First-principles data

## bare α-Al2O3(0001), surface O atom (bonded to 3 Al, and to C of the adsorbate; level with the adsorbate-free surface's top heavy atom) beside intact adsorbed CO2, coverage 0.73 per nm²
r2SCAN+rVV10 results
shortest O–Al bond: 1.89 angstrom
maximum bond distance r_max(O–Al): 2.16 angstrom
r(O_surf–C_ads): 1.39 angstrom

## amorphous In-Ga-Zn oxide (In:Ga:Zn = 2:2:1), O atom (neighbours Ga at 1.92 Å (which has 5 O), Zn at 2.03 Å (5 O), In at 2.14 Å (6 O), In at 2.28 Å (6 O)), defect-free, quenched sample 1, 1 eV broadening, energy scale calibrated to ZnO's measured peak
LAK with a full core hole on r2SCAN geometries results
remark: such values missed their lab check; a learned potential made the glass
O K-edge absorption onset at a cross section of 0.25 Mb: 531.22 eV
intensity-weighted mean energy of the O K-edge absorption (528–548 eV): 539.05 eV
O K-edge XANES peak energy (peak 1 of 3): 534.2 eV
energy of the 2nd of 3 maxima in the oxygen K-edge X-ray absorption spectrum: 539.1 eV
photon energy at the 3rd of 3 O K-edge absorption maxima: 541.8 eV

## dissociative ionization of gas-phase NiHI by electron impact to give NiI⁺ + H + 2e⁻
B2GP-PLYP-D3(BJ)//ωB97X-D3(BJ) results
remark: not checked against measurements; a ground state's spin is unsure; an electronic state is unsure
thermochemical threshold Eth(0 K): 10.88 eV

## 2H-aluminum nitride, Ta_Al, q = +2, defect density 1×10²⁰ cm⁻³, without phonon-carrier scattering, orientational average
r2SCAN + T-matrix and Boltzmann transport results
remark: this method missed its lab check on dopants that give free carriers; the defect's scattering is probably a little low
lattice thermal conductivity κL at 300 K including only the force-constant perturbation of the defect: 238 W/mK